Relaxed structures from a DFT study of these cases:
- a C dangling bond (backed by three Si) with Sb in place of the C near the interface of SiO2 on the polar faces of 4H-SiC
- a C dangling bond (backed by three Si) near the interface of SiO2 on the polar faces of 4H-SiC

They can include metastable forms and reference structures, such as a clean host or a free molecule. Learned potentials proposed many of the starting structures, and made any amorphous part.

A periodic cell (C90H7O63SbSi120, charge -2), relaxed in r2SCAN:
281
Lattice="11.0972 0 0 -0.4268 11.089 0 -0.8096 0.6209 25.9901" pbc="T T T"
C 4.077 4.657 0.482
C 4.957 1.667 0.632
C 3.268 7.633 0.598
C 7.958 1.088 0.747
C 1.909 2.389 0.748
C 1.014 5.245 0.746
C 6.203 6.885 0.684
C 8.215 9.098 0.694
C 2.363 10.638 0.745
C 10.837 0.213 0.759
C 10 3.111 0.776
C 7.026 3.913 0.781
C 9.141 6.04 0.819
C 5.292 9.853 0.791
Si 3.646 2.923 1.221
Si 2.789 5.87 1.169
Si 5.743 5.159 1.293
Si 7.873 7.358 1.349
Si 4.931 8.1 1.333
Si 2.042 8.878 1.304
Si 7.004 10.372 1.292
Si 1.467 0.692 1.383
Si 6.589 2.213 1.36
Si 0.618 3.552 1.39
Si 8.714 4.328 1.411
Si 9.896 9.619 1.361
Si 4.052 11.099 1.363
Si 9.633 1.434 1.5
Si -0.247 6.451 1.458
C 2.765 5.858 3.115
C 6.592 2.171 3.24
C 3.624 2.917 3.157
C 5.733 5.134 3.192
C 7.883 7.34 3.23
C 4.892 8.092 3.213
C 1.917 8.816 3.198
C 10.003 9.548 3.241
C 7.034 10.332 3.201
C 4.042 11.063 3.24
C 1.476 0.682 3.257
C 9.599 1.418 3.334
C 0.622 3.62 3.262
C 8.734 4.367 3.276
C -0.222 6.587 3.289
Si 5.312 3.405 3.836
Si 2.34 4.14 3.819
Si 4.455 6.36 3.814
Si 1.506 7.081 3.831
Si 6.596 8.59 3.837
Si 6.175 0.447 3.869
Si 3.186 1.196 3.857
Si 0.213 1.907 3.913
Si 8.292 2.644 3.906
Si 10.45 4.848 3.897
Si 7.439 5.612 3.858
Si 9.586 7.824 3.87
Si 3.62 9.324 3.857
Si 0.629 10.038 3.855
Si 8.722 10.78 3.896
C 5.31 3.382 5.744
C 2.343 4.123 5.732
C 7.441 5.6 5.748
C 4.453 6.343 5.725
C 1.493 7.075 5.731
C 6.592 8.566 5.738
C 6.168 0.42 5.76
C 3.184 1.171 5.761
C 0.199 1.895 5.793
C 8.294 2.634 5.781
C 10.44 4.847 5.773
C 9.585 7.81 5.759
C 3.608 9.303 5.752
C 0.623 10.026 5.758
C 8.724 10.758 5.778
Si 1.483 0.667 6.399
Si 9.578 1.398 6.391
Si 6.585 2.141 6.385
Si 3.611 2.893 6.385
Si 0.642 3.629 6.383
Si 8.724 4.364 6.376
Si 5.73 5.114 6.361
Si 2.758 5.846 6.375
Si -0.213 6.58 6.366
Si 7.867 7.331 6.362
Si 4.886 8.069 6.369
Si 1.909 8.797 6.379
Si 10.013 9.533 6.39
Si 7.014 10.282 6.397
Si 4.036 11.024 6.389
C 5.731 5.12 8.249
C -0.21 6.591 8.248
C 7.868 7.34 8.244
C 1.482 0.675 8.293
C 9.579 1.401 8.267
C 6.583 2.135 8.271
C 3.616 2.895 8.291
C 0.646 3.634 8.264
C 8.733 4.366 8.258
C 2.762 5.849 8.279
C 4.89 8.073 8.269
C 1.911 8.803 8.278
C 10.015 9.544 8.28
C 7.019 10.286 8.292
C 4.037 11.029 8.291
Si 6.996 3.867 8.847
Si 9.167 6.121 8.836
Si 7.877 0.926 8.921
Si 4.884 1.659 8.945
Si 1.913 2.407 8.925
Si 10.041 3.118 8.859
Si 4.038 4.619 8.921
Si 1.056 5.355 8.909
Si 6.167 6.841 8.892
Si 3.193 7.573 8.915
Si 0.203 8.312 8.901
Si 8.302 9.055 8.906
Si 5.313 9.793 8.922
Si 2.334 10.53 8.916
Si -0.66 11.273 8.911
C 10.053 3.11 10.724
C 6.993 3.863 10.703
C 9.167 6.128 10.69
C 7.885 0.936 10.838
C 1.916 2.421 10.834
C 4.043 4.623 10.83
C 1.057 5.355 10.825
C 6.174 6.841 10.795
C 3.198 7.58 10.827
C 0.201 8.309 10.795
C 8.303 9.059 10.802
C 5.316 9.795 10.832
C 2.332 10.536 10.81
C -0.661 11.282 10.804
C 4.887 1.659 10.873
Si 8.737 4.367 11.128
Si 1.476 0.686 11.415
Si 5.776 5.1 11.403
Si -0.255 6.573 11.406
Si 7.891 7.311 11.399
Si 1.901 8.809 11.422
Si 10.019 9.551 11.402
Si 7.028 10.289 11.446
Si 9.598 1.437 11.462
Si 6.607 2.179 11.461
Si 3.61 2.911 11.502
Si 0.606 3.628 11.464
Si 2.77 5.854 11.457
Si 4.908 8.068 11.468
Si 4.026 11.008 11.48
C 8.74 4.34 12.857
C 1.482 0.675 13.277
C 5.817 5.08 13.288
C -0.282 6.537 13.308
C 7.904 7.274 13.3
C 1.881 8.795 13.304
C 10.019 9.563 13.279
C 7.026 10.279 13.341
C 9.588 1.454 13.444
C 6.621 2.177 13.4
C 0.568 3.627 13.418
C 2.783 5.859 13.37
C 4.921 8.055 13.419
C 4.023 10.98 13.408
C 3.583 2.92 13.472
Si 7.636 5.444 13.83
Si 8.358 2.873 13.917
Si 10.203 4.798 13.877
Si 4.554 6.298 13.929
Si 1.42 7.071 13.905
Si 9.6 7.817 13.851
Si 0.62 10.043 13.89
Si 8.733 10.781 13.944
Si 6.174 0.426 13.966
Si 3.166 1.147 13.966
Si 0.229 1.876 13.989
Si 5.348 3.411 13.963
Si 2.249 4.192 14.044
Si 6.665 8.526 13.972
Si 3.56 9.216 14.034
C 8.725 4.406 15.181
H 1.261 7.143 15.354
O 9.543 7.944 15.491
O 0.673 10.206 15.544
O 6.054 0.403 15.588
O 2.961 1.023 15.604
O 5.497 3.615 15.608
O 4.771 6.159 15.57
O 6.987 8.562 15.615
O 8.737 10.514 15.584
O 0.43 1.658 15.662
O 2.011 4.462 15.672
O 3.333 8.938 15.662
Si 8.489 8.999 16.139
Si 1.531 0.543 16.219
H 8.708 4.449 16.267
Si 5.18 4.907 16.525
Si 6.212 0.725 17.141
H 10.386 1.73 17.053
Si 2.399 5.119 17.102
O 2.435 6.736 17.115
Si 3.083 8.229 17.109
O 7.433 1.763 17.32
O 3.881 4.567 17.435
O 4.872 1.438 17.727
O 6.27 5.269 17.663
O 8.75 8.932 17.714
O 4.545 8.15 17.789
O 1.217 11.492 17.824
O 10.012 1.513 17.922
O 6.067 10.39 17.882
O 2.1 9.092 18.068
O 1.49 4.56 18.322
Si 8.603 2.116 18.376
O 8.706 3.736 18.538
Si 5.571 9.046 18.643
O 8.931 6.442 18.707
Si 8.388 7.956 18.945
Si 1.468 10.31 18.927
Si 4.539 2.192 19.123
O 6.777 8.056 19.07
O 2.97 2.555 19.244
Si 5.865 5.018 19.252
O 5.463 3.463 19.411
Si 8.684 5.04 19.499
Si 1.866 3.66 19.631
O 0.052 9.986 19.626
H 4.822 5.918 19.732
O 8.173 1.383 19.756
O 4.822 9.525 19.98
O 7.207 5.2 20.144
O 0.502 2.964 20.165
O 2.481 10.66 20.164
O 4.96 1.136 20.263
O 9.068 8.53 20.282
O 9.778 4.826 20.661
Si 4.034 10.748 20.661
Si -0.988 9.642 20.817
O 2.447 4.575 20.862
Si 8.664 1.103 21.267
Si -0.528 3.553 21.29
O 9.253 10.925 21.307
O 9.518 2.413 21.706
O 1.038 6.604 21.688
O -0.169 8.982 22.05
O 7.327 0.876 22.168
Si 1.661 5.176 22.157
O 4.478 10.665 22.21
O 0.421 4.146 22.479
Si 0.274 7.588 22.73
Si 5.586 11.528 23.043
O 10.027 6.796 23.222
O 2.55 5.429 23.475
O 5.218 1.622 23.754
O 1.381 7.829 23.89
O 8.847 4.483 24.039
O 4.229 3.751 24.242
O 2.662 1.642 24.335
O 9.762 2.144 24.309
O 5.061 6.082 24.267
O 4.049 8.35 24.256
O 6.746 8.309 24.267
O 2.32 10.154 24.296
O 8.598 10.601 24.273
O 6.068 10.672 24.304
O -0.002 11.421 24.307
Si 9.59 5.882 24.485
Si 3.706 5.205 24.604
Si 4.117 2.248 24.744
Si 2.524 8.611 24.735
Si 5.377 7.58 24.814
Si 7.289 9.773 24.834
Si 10.044 0.66 24.888
Si 1.504 11.399 24.895
Si 8.768 3.19 25.048
O 7.429 2.188 25.322
O -0.091 5.694 25.3
O 8.433 6.628 25.356
H 1.003 3.031 25.644
H 6.266 4.521 25.678
H 4.464 10.489 25.69
Sb -0.639 8.857 25.846

A periodic cell (C90H7O63SbSi120, charge +3, net moment 1 μB), relaxed in r2SCAN:
281
Lattice="11.0972 0 0 -0.4268 11.089 0 -0.8096 0.6209 25.9901" pbc="T T T"
C 4.072 4.647 0.484
C 4.941 1.656 0.628
C 3.208 7.623 0.58
C 7.961 1.061 0.721
C 1.896 2.396 0.741
C 0.996 5.266 0.677
C 6.172 6.875 0.674
C 8.252 9.054 0.68
C 2.346 10.618 0.741
C 10.848 0.177 0.753
C 10 3.084 0.766
C 7.029 3.902 0.762
C 9.141 6.042 0.77
C 5.299 9.835 0.771
Si 3.638 2.916 1.221
Si 2.785 5.853 1.158
Si 6.588 2.192 1.339
Si 5.739 5.144 1.279
Si 7.842 7.339 1.343
Si 4.912 8.1 1.322
Si 2.046 8.89 1.347
Si 7.01 10.363 1.273
Si 1.469 0.69 1.384
Si 0.598 3.543 1.387
Si 8.709 4.294 1.412
Si 9.877 9.638 1.414
Si 4.057 11.087 1.36
Si 9.613 1.412 1.499
Si -0.277 6.374 1.496
C 3.621 2.909 3.149
C 2.75 5.851 3.103
C 6.594 2.162 3.225
C 5.729 5.123 3.18
C 7.878 7.328 3.216
C 4.88 8.081 3.2
C 1.901 8.813 3.205
C 7.034 10.326 3.184
C 4.037 11.05 3.233
C 1.471 0.683 3.252
C 9.6 1.405 3.327
C 0.617 3.618 3.252
C 8.731 4.362 3.268
C -0.228 6.572 3.289
C 10.006 9.53 3.251
Si 5.309 3.399 3.839
Si 2.346 4.132 3.818
Si 4.452 6.349 3.817
Si 1.508 7.075 3.839
Si 6.592 8.583 3.835
Si 6.169 0.445 3.866
Si 3.19 1.194 3.858
Si 0.21 1.902 3.927
Si 8.287 2.639 3.903
Si 10.435 4.825 3.915
Si 7.43 5.604 3.857
Si 9.569 7.813 3.886
Si 3.621 9.322 3.864
Si 0.626 10.046 3.877
Si 8.715 10.775 3.907
C 5.313 3.389 5.736
C 2.342 4.133 5.726
C 7.441 5.606 5.741
C 4.453 6.351 5.717
C 1.493 7.082 5.728
C 6.591 8.574 5.727
C 3.607 9.312 5.749
C 6.17 0.426 5.75
C 3.185 1.182 5.754
C 0.201 1.906 5.793
C 8.294 2.639 5.773
C 10.442 4.855 5.775
C 9.585 7.816 5.758
C 0.624 10.037 5.761
C 8.726 10.764 5.776
Si 1.485 0.677 6.406
Si 9.579 1.407 6.395
Si 6.582 2.146 6.385
Si 3.614 2.901 6.389
Si 0.643 3.635 6.39
Si 8.722 4.369 6.381
Si 5.727 5.118 6.362
Si 2.763 5.852 6.38
Si -0.215 6.588 6.373
Si 7.864 7.335 6.365
Si 4.885 8.073 6.37
Si 1.909 8.805 6.388
Si 10.014 9.54 6.401
Si 7.014 10.285 6.399
Si 4.037 11.035 6.393
C 5.726 5.12 8.241
C -0.211 6.591 8.244
C 7.864 7.341 8.235
C 1.48 0.677 8.29
C 9.577 1.4 8.264
C 6.58 2.134 8.263
C 3.613 2.894 8.284
C 0.644 3.636 8.265
C 8.73 4.366 8.252
C 2.759 5.85 8.274
C 4.887 8.072 8.26
C 1.908 8.804 8.273
C 10.013 9.544 8.279
C 7.015 10.287 8.285
C 4.035 11.028 8.284
Si 6.989 3.865 8.844
Si 9.164 6.124 8.832
Si 7.874 0.923 8.926
Si 4.883 1.657 8.947
Si 1.913 2.406 8.934
Si 10.038 3.116 8.862
Si 4.034 4.615 8.923
Si 1.056 5.355 8.919
Si 6.165 6.838 8.892
Si 3.191 7.572 8.92
Si 0.201 8.308 8.907
Si 8.299 9.053 8.909
Si 5.31 9.79 8.927
Si 2.334 10.528 8.92
Si -0.661 11.273 8.917
C 10.053 3.099 10.729
C 6.982 3.854 10.693
C 9.163 6.127 10.679
C 7.878 0.928 10.832
C 1.908 2.416 10.835
C 4.037 4.616 10.827
C 1.053 5.35 10.825
C 6.166 6.836 10.786
C 3.194 7.574 10.823
C 0.194 8.302 10.794
C 8.297 9.051 10.8
C 5.31 9.789 10.828
C 2.327 10.529 10.805
C -0.668 11.282 10.805
C 4.879 1.656 10.872
Si 8.718 4.373 11.114
Si 1.47 0.684 11.426
Si 5.765 5.104 11.403
Si -0.259 6.57 11.415
Si 7.877 7.31 11.402
Si 1.894 8.807 11.434
Si 10.011 9.55 11.414
Si 9.582 1.431 11.479
Si 6.603 2.17 11.469
Si 3.6 2.91 11.518
Si 0.604 3.632 11.479
Si 2.763 5.853 11.473
Si 4.899 8.068 11.479
Si 7.018 10.286 11.457
Si 4.019 11.004 11.494
C 8.759 4.322 12.839
C 1.482 0.678 13.276
C 5.826 5.077 13.278
C -0.28 6.533 13.311
C 7.909 7.265 13.292
C 1.882 8.796 13.303
C 10.021 9.557 13.278
C 7.026 10.276 13.338
C 9.589 1.448 13.447
C 6.624 2.173 13.396
C 0.572 3.626 13.42
C 2.79 5.86 13.373
C 4.926 8.053 13.414
C 4.022 10.977 13.407
C 3.588 2.922 13.472
Si 7.635 5.442 13.823
Si 8.354 2.877 13.912
Si 10.201 4.798 13.88
Si 4.557 6.301 13.949
Si 1.422 7.077 13.923
Si 9.598 7.817 13.874
Si 0.619 10.048 13.909
Si 6.168 0.424 13.986
Si 3.166 1.149 13.985
Si 0.229 1.876 14.021
Si 5.35 3.414 13.989
Si 6.663 8.528 13.989
Si 8.73 10.775 13.962
Si 2.249 4.199 14.07
Si 3.556 9.216 14.057
C 8.713 4.416 15.162
H 1.256 7.151 15.368
O 9.54 7.945 15.499
O 0.672 10.216 15.547
O 6.055 0.409 15.592
O 2.962 1.025 15.61
O 5.523 3.627 15.611
O 4.803 6.159 15.568
O 6.994 8.557 15.612
O 8.736 10.514 15.586
O 0.439 1.665 15.67
O 1.983 4.48 15.674
O 3.327 8.928 15.662
Si 1.536 0.546 16.247
H 8.684 4.464 16.248
Si 8.489 9.003 16.166
Si 5.188 4.91 16.551
H 10.421 1.756 17.132
Si 2.392 5.123 17.122
O 2.437 6.737 17.103
Si 3.081 8.231 17.131
Si 6.231 0.72 17.16
O 7.458 1.76 17.3
O 3.874 4.555 17.417
O 6.275 5.277 17.677
O 8.757 8.942 17.729
O 4.894 1.426 17.752
O 4.547 8.158 17.791
O 1.22 11.502 17.841
O 6.095 10.377 17.871
O 10.017 1.496 17.97
O 2.09 9.099 18.067
O 1.493 4.558 18.34
Si 8.605 2.129 18.38
O 8.725 3.75 18.51
Si 5.583 9.042 18.647
O 8.952 6.452 18.699
Si 1.47 10.312 18.943
Si 8.39 7.953 18.954
Si 4.56 2.193 19.145
O 6.78 8.04 19.066
O 2.991 2.559 19.256
Si 5.884 5.023 19.275
O 5.484 3.466 19.415
Si 8.703 5.048 19.483
Si 1.883 3.653 19.643
O 0.051 9.996 19.639
O 8.143 1.425 19.768
H 4.835 5.918 19.753
O 4.846 9.535 19.985
O 0.528 2.953 20.196
O 7.235 5.202 20.151
O 2.486 10.652 20.178
O 4.966 1.144 20.301
O 9.057 8.537 20.296
O 9.8 4.832 20.648
Si 4.041 10.746 20.657
Si 10.085 9.668 20.803
O 2.454 4.582 20.879
Si 8.66 1.134 21.26
Si -0.52 3.56 21.283
O 9.238 10.947 21.318
O 9.521 2.432 21.733
O 1.057 6.64 21.694
Si 1.657 5.191 22.146
O -0.21 9.012 22.071
O 7.344 0.899 22.208
O 4.479 10.651 22.223
O 0.405 4.185 22.496
Si 0.236 7.604 22.681
Si 5.588 11.523 23.022
O 10.003 6.795 23.211
O 2.525 5.486 23.494
O 5.216 1.587 23.799
O 1.258 7.871 23.949
O 8.822 4.444 24.031
O 4.172 3.731 24.232
O 4.016 8.271 24.236
O 2.618 1.636 24.349
O 9.814 2.118 24.319
O 5.082 6.029 24.288
O 6.74 8.27 24.278
O 2.362 10.142 24.317
O 8.639 10.517 24.303
O 6.081 10.662 24.303
Si 9.574 5.838 24.423
O -0.013 11.27 24.351
Si 3.69 5.196 24.573
Si 4.092 2.231 24.721
Si 2.508 8.584 24.695
Si 5.364 7.54 24.786
Si 7.275 9.739 24.799
Si 10.043 0.627 24.866
Si 1.513 11.372 24.878
Si 8.778 3.149 25.019
O 7.459 2.133 25.313
O -0.106 5.655 25.28
O 8.432 6.59 25.34
H 0.994 3.032 25.637
H 6.264 4.512 25.658
H 4.471 10.477 25.668
Sb -0.671 8.794 25.762

A periodic cell (C90H7O63SbSi120, charge +3, net moment 1 μB), relaxed in r2SCAN:
281
Lattice="11.0972 0 0 -0.4268 11.089 0 -0.8096 0.6209 25.9901" pbc="T T T"
C 4.053 4.656 0.48
C 4.942 1.663 0.631
C 3.179 7.639 0.568
C 10.864 0.14 0.749
C 7.955 1.055 0.727
C 1.88 2.417 0.738
C 0.966 5.29 0.672
C 6.152 6.876 0.677
C 8.282 9.026 0.687
C 2.367 10.655 0.729
C 9.987 3.066 0.766
C 7.002 3.887 0.768
C 9.105 5.999 0.782
C 5.304 9.836 0.765
Si 3.627 2.925 1.219
Si 2.753 5.869 1.151
Si 5.721 5.141 1.282
Si 4.894 8.108 1.323
Si 2.034 8.946 1.333
Si 7.014 10.359 1.276
Si 1.475 0.707 1.383
Si 6.577 2.19 1.355
Si 0.575 3.57 1.384
Si 8.681 4.287 1.405
Si 7.828 7.318 1.354
Si 4.063 11.102 1.361
Si 9.608 1.401 1.504
Si 10.758 6.461 1.471
Si 9.876 9.625 1.457
C 3.612 2.916 3.148
C 2.736 5.861 3.097
C 6.586 2.163 3.236
C 0.603 3.625 3.25
C 5.716 5.126 3.182
C 7.866 7.328 3.225
C 4.867 8.087 3.199
C 1.89 8.829 3.193
C 7.03 10.324 3.184
C 4.034 11.055 3.233
C 1.465 0.691 3.252
C 9.595 1.402 3.329
C 8.717 4.361 3.265
C -0.243 6.583 3.284
C 9.998 9.533 3.274
Si 5.298 3.402 3.843
Si 2.333 4.14 3.813
Si 4.438 6.353 3.816
Si 1.491 7.086 3.828
Si 6.58 8.582 3.839
Si 6.162 0.446 3.872
Si 3.184 1.201 3.859
Si 0.203 1.911 3.928
Si 8.281 2.643 3.906
Si 10.424 4.839 3.905
Si 7.419 5.602 3.86
Si 9.558 7.81 3.9
Si 3.611 9.329 3.862
Si 0.624 10.056 3.884
Si 8.704 10.779 3.92
C 5.304 3.392 5.739
C 2.333 4.138 5.723
C 7.432 5.607 5.744
C 4.443 6.354 5.715
C 1.483 7.088 5.723
C 6.581 8.576 5.729
C 3.598 9.315 5.747
C 6.164 0.426 5.754
C 3.178 1.186 5.754
C 0.193 1.909 5.794
C 8.288 2.641 5.775
C 10.432 4.86 5.77
C 9.575 7.819 5.767
C 0.617 10.042 5.766
C 8.717 10.767 5.784
Si 1.478 0.682 6.409
Si 9.572 1.411 6.4
Si 6.575 2.148 6.386
Si 3.605 2.905 6.389
Si 0.633 3.641 6.388
Si 8.716 4.372 6.381
Si 5.718 5.121 6.363
Si 2.753 5.856 6.377
Si -0.222 6.59 6.373
Si 7.854 7.337 6.369
Si 4.875 8.075 6.371
Si 1.9 8.808 6.389
Si 10.006 9.543 6.406
Si 7.005 10.287 6.406
Si 4.029 11.038 6.394
C 5.718 5.122 8.242
C -0.217 6.592 8.245
C 7.856 7.342 8.238
C 1.473 0.679 8.293
C 9.571 1.401 8.268
C 6.574 2.135 8.264
C 3.606 2.896 8.284
C 0.637 3.638 8.265
C 8.723 4.368 8.253
C 2.751 5.853 8.273
C 4.88 8.073 8.261
C 1.901 8.805 8.274
C 10.007 9.546 8.283
C 7.009 10.288 8.289
C 4.028 11.029 8.285
Si 6.983 3.866 8.845
Si 9.158 6.125 8.833
Si 7.868 0.925 8.928
Si 4.875 1.659 8.947
Si 1.906 2.409 8.934
Si 10.031 3.118 8.864
Si 4.026 4.617 8.923
Si 1.05 5.356 8.919
Si 6.157 6.84 8.894
Si 3.184 7.574 8.921
Si 0.195 8.31 8.909
Si 8.293 9.054 8.912
Si 5.303 9.791 8.929
Si 2.327 10.53 8.921
Si -0.667 11.275 8.92
C 10.048 3.099 10.732
C 6.977 3.854 10.694
C 9.158 6.127 10.68
C 7.873 0.928 10.835
C 1.902 2.416 10.836
C 4.032 4.616 10.827
C 1.048 5.35 10.826
C 6.161 6.836 10.787
C 3.189 7.574 10.824
C 0.189 8.302 10.796
C 8.292 9.051 10.802
C 5.305 9.789 10.829
C 2.322 10.529 10.806
C -0.673 11.282 10.808
C 4.874 1.656 10.872
Si 8.711 4.375 11.114
Si 1.466 0.683 11.427
Si 5.76 5.103 11.403
Si -0.263 6.569 11.416
Si 7.872 7.31 11.402
Si 1.89 8.807 11.436
Si 10.006 9.55 11.416
Si 9.578 1.43 11.482
Si 6.598 2.17 11.47
Si 3.595 2.91 11.519
Si 0.6 3.632 11.481
Si 2.758 5.853 11.473
Si 4.894 8.068 11.48
Si 7.014 10.285 11.458
Si 4.014 11.004 11.494
C 8.757 4.317 12.84
C 1.479 0.676 13.278
C 5.823 5.074 13.278
C -0.283 6.531 13.312
C 7.906 7.263 13.292
C 1.879 8.794 13.305
C 10.018 9.556 13.28
C 7.023 10.273 13.339
C 6.62 2.171 13.398
C 0.57 3.624 13.422
C 2.787 5.858 13.374
C 4.923 8.051 13.414
C 4.018 10.976 13.408
C 9.586 1.446 13.451
C 3.585 2.92 13.473
Si 7.631 5.441 13.822
Si 8.351 2.874 13.913
Si 10.198 4.796 13.88
Si 4.554 6.299 13.95
Si 1.419 7.075 13.925
Si 9.596 7.815 13.874
Si 0.617 10.047 13.911
Si 6.165 0.421 13.986
Si 3.164 1.148 13.986
Si 0.228 1.874 14.023
Si 5.347 3.411 13.989
Si 6.66 8.526 13.989
Si 8.726 10.772 13.964
Si 2.247 4.197 14.07
Si 3.554 9.214 14.059
C 8.709 4.415 15.16
H 1.254 7.148 15.37
O 9.538 7.941 15.499
O 6.051 0.399 15.593
O 2.963 1.023 15.611
O 5.521 3.623 15.612
O 4.802 6.155 15.569
O 6.992 8.552 15.613
O 0.672 10.214 15.55
O 8.732 10.509 15.589
O 0.441 1.663 15.672
O 1.984 4.477 15.675
O 3.329 8.924 15.664
H 8.679 4.464 16.247
Si 8.487 8.998 16.167
Si 1.538 0.542 16.25
Si 5.188 4.907 16.551
H 10.429 1.757 17.122
Si 2.394 5.119 17.121
O 2.438 6.734 17.105
Si 3.087 8.225 17.132
Si 6.236 0.706 17.159
O 7.462 1.748 17.294
O 3.875 4.552 17.419
O 6.277 5.271 17.677
O 8.758 8.933 17.73
O 4.901 1.405 17.761
O 4.553 8.148 17.791
O 1.227 11.495 17.845
O 6.106 10.363 17.868
O 10.025 1.491 17.959
O 2.102 9.096 18.072
O 1.495 4.549 18.338
Si 8.611 2.116 18.372
O 8.722 3.737 18.508
Si 5.591 9.031 18.647
O 8.953 6.439 18.695
Si 1.481 10.308 18.947
Si 8.396 7.941 18.954
Si 4.565 2.18 19.149
O 6.785 8.03 19.072
O 2.995 2.543 19.247
Si 5.887 5.013 19.275
O 5.488 3.455 19.413
Si 8.704 5.035 19.479
Si 1.887 3.636 19.634
O 0.062 9.987 19.641
O 8.155 1.4 19.758
H 4.837 5.906 19.755
O 4.853 9.53 19.983
O 0.53 2.936 20.183
O 7.238 5.191 20.15
O 2.496 10.644 20.187
O 4.969 1.14 20.316
O 9.071 8.52 20.294
O 9.805 4.818 20.641
Si 4.052 10.737 20.667
Si -0.999 9.651 20.803
O 2.46 4.556 20.875
Si 8.672 1.116 21.25
Si -0.516 3.543 21.27
O 9.247 10.927 21.322
O 9.529 2.414 21.721
O 1.055 6.606 21.682
Si 1.657 5.161 22.139
O -0.193 8.992 22.068
O 7.36 0.888 22.202
O 4.506 10.633 22.23
O 0.405 4.157 22.489
Si 0.244 7.577 22.67
Si 5.612 11.513 23.025
O 10 6.784 23.202
O 2.522 5.44 23.488
O 5.232 1.569 23.803
O 1.288 7.825 23.927
O 8.79 4.451 24.046
O 4.229 3.738 24.247
O 4.019 8.308 24.243
O 2.652 1.654 24.336
O 9.729 2.092 24.309
O 5.061 6.048 24.28
O 6.735 8.261 24.282
O 2.324 10.145 24.295
O 8.711 10.435 24.332
O 6.145 10.676 24.311
O 0.006 11.382 24.305
Si 9.557 5.843 24.423
Si 3.689 5.189 24.572
Si 4.122 2.235 24.724
Si 2.498 8.593 24.68
Si 5.35 7.549 24.791
Si 7.304 9.711 24.806
Si 10.056 0.623 24.857
Si 1.518 11.402 24.86
Si 8.737 3.15 25.025
O 7.407 2.153 25.328
O -0.126 5.653 25.278
O 8.454 6.636 25.346
H 0.982 3.05 25.633
H 6.232 4.494 25.663
Sb -0.606 8.789 25.718
H 4.472 10.477 25.662
